Within r²SCAN+rVV10, P-3m1 MgCl2(0001) on P-1 In4Sn3O12(01-1) is found to have a work of separation of 0.332 J/m², a shortest distance across of 3.16 Å and an interface dipole of -0.455 eV. Within a learned potential, on a structure that it relaxed and DFT didn't, Zn5Mn4O9 (#36) (partner: Pt(111), face: (1 0 0)) is found to have a work of adhesion to Pt(111) by a learned potential, on a structure that it relaxed and DFT didn't of 1.51 J/m², a wetting ratio with Pt(111) by a learned potential, on a structure that it relaxed and DFT didn't of 0.35 and an energy of the interface with Pt(111) by a learned potential, on a structure that it relaxed and DFT didn't of 1.90 J/m². Re20Zn3Al7 (#65) was studied in r2SCAN, where its volume equals 14.2 Å³/atom. Within r²SCAN+rVV10, Fm-3m Li2Te(110) on P-4m2 CdZnTe2(100) [zincblende (110)] is found to have a work of separation of 0.780 J/m², a shortest distance across of 2.78 Å and an interface dipole of -0.539 eV. Within r²SCAN+rVV10 with HSE06 band edges, the SnSe(100) (Pnma)/rhombohedral Al2O3(01-12) heterojunction, fit 2 is found to have a valence offset (film less substrate) of 3.67 eV and a conduction offset (film less substrate) of -3.54 eV. Within r²SCAN with hybrid band edges, the Hf2La2O7–4H-SiC interface (remark: a learned potential made the glass; this method failed a lab check: barrier for electrons) is found to have an electron barrier of 0.593 eV. Fm-3m Al(110) on Cmcm InPO4(112) was studied in r²SCAN+rVV10 (remark: this method failed a lab check: work of separation), where its work of separation equals 1.65 J/m². Within r²SCAN+rVV10, cubic antiperovskite Na3OCl(100) with a B1 MgO(100) overlayer is found to have a work of separation of 0.501 J/m², a shortest distance across of 2.14 Å and an interface dipole of 0.665 eV. Within r²SCAN+rVV10, tetragonal SnO2(101) with an orthorhombic Mg2SiO4(100) overlayer is found to have a work of separation of 1.95 J/m², a shortest distance across of 1.97 Å and an interface dipole of -2.79 eV. Within r²SCAN+rVV10, P63/mmc Mg(0001) on Im-3m Nb(110) is found to have a work of separation of 2.59 J/m², a shortest distance across of 2.96 Å and a contact potential of -0.785 eV. ML WSi2N4 in contact with graphite was studied in r²SCAN+rVV10 with HSE06 band edges (remark: this method failed a lab check: a barrier's change between two contacts, against spectra), where its electron barrier equals 1.60 eV and its hole barrier equals 1.10 eV. Within r²SCAN+rVV10 with HSE06 band edges, the monoclinic Al2O3(100)/t-ZrO2(001) heterojunction is found to have a valence offset (film less substrate) of 1.52 eV and a conduction offset (film less substrate) of 2.47 eV. Within r²SCAN+rVV10 with HSE06 band edges, ML WSSe (Se side down) in contact with In(101) (remark: this method failed a lab check: a barrier's change between two contacts, against spectra) is found to have an electron barrier of 0.677 eV and a hole barrier of 1.25 eV. Within r²SCAN+rVV10, Ta(110) on Hf-ended SrHfO3(010) is found to have a spacing of 2.23 Å. Within r²SCAN+rVV10 with HSE06 band edges, the trigonal SiO2(10-10)/orthorhombic LaBO3(100) heterojunction is found to have a valence offset (film less substrate) of -0.778 eV and a conduction offset (film less substrate) of 0.352 eV. Within r²SCAN+rVV10, SiO2(100) (P43212) with a cubic SrCl2(111) overlayer is found to have a shortest distance across of 2.06 Å. Within r²SCAN+rVV10 with HSE06 band edges, Amm2 BaTiO3(100) on Fd-3m CoAl2O4(100) is found to have a valence offset (film less substrate) of 0.438 eV and a conduction offset (film less substrate) of -1.14 eV. Within r²SCAN+rVV10, P4/mmm Ba2Nb5O9(001) on R-3m Cs2O(0001) is found to have a shortest distance across of 3.08 Å and an interface dipole of 1.67 eV. Within r²SCAN+rVV10 with HSE06 band edges, Fm-3m KCl(100) on P-4m2 InGaSb2(001) [zincblende (100)] is found to have a valence offset (film less substrate) of -4.15 eV and a conduction offset (film less substrate) of 2.33 eV. Within r2SCAN, PdHfO4 (#30) is found to have a formation energy of -2.05 eV/atom. F-43m AlP(110) on R-3m RbNdO2(10-14) was studied in r²SCAN+rVV10, where its work of separation equals 0.995 J/m², its shortest distance across equals 1.78 Å and its interface dipole equals 3.49 eV. Within r²SCAN+rVV10 with HSE06 band edges, the α-CaF2(111)/rhombohedral InSe(0001) heterojunction is found to have a valence offset (film less substrate) of -3.58 eV and a conduction offset (film less substrate) of 4.79 eV. the cubic BaF2(111)/hexagonal CdS(11-20) heterojunction was studied in r²SCAN+rVV10 with HSE06 band edges, where its valence offset (film less substrate) equals -3.21 eV and its conduction offset (film less substrate) equals 3.43 eV. cubic CaO(100) with a hexagonal Ru(0001) overlayer was studied in r²SCAN+rVV10 (remark: this method failed a lab check: work of separation), where its work of separation equals 1.01 J/m².